interstitial C at the asymmetric 40.5° grain boundary (5 -14 3)/(-5 -13 6) (Σ23) in bcc Mo, site ranked 78 of 82 from the most stable by a learned potential, 0.66 solute atoms per nm² / DFT (r2SCAN) / shortest carbon-molybdenum distance 1.96 angstrom / net atomic charge of the C solute from Bader analysis -1.56 e / carbon solute atomic volume from Voronoi tessellation 9.3 Å³